Calculated properties

Within r2SCAN+rVV10, the reaction Al-O-H* + Zr(NMe2)4 → Al-O-Zr(NMe2)3* + HNMe2 (next cycle's ligand exchange; following O-H* + AlMe3 → O-AlMe2* + CH4 and then O-AlMe2* + H2O → O-AlMe(OH)* + CH4 and then O-AlMe(OH)* + H2O → O-Al(OH)2* + CH4; the grafted Al is bonded to one O and one OH of the surface) on α-cristobalite SiO₂(101) slab with 4.9 single Si–OH groups per square nanometer of surface (simulation cell of area 1.63 nm²) (remark: other bonds change too; the starting surface has a lower form) is found to have a length of the new Zr-O bond in the product of 1.93 Å.